Simulation summary

HfTaNb2N4 (P3m1), P3m1 order with 20% unlike pairs; PET-OMat-S (machine-learned potential); energy per atom referenced to the P-6m2-ordered phase with 40% unlike pairs -5.505 meV atom⁻¹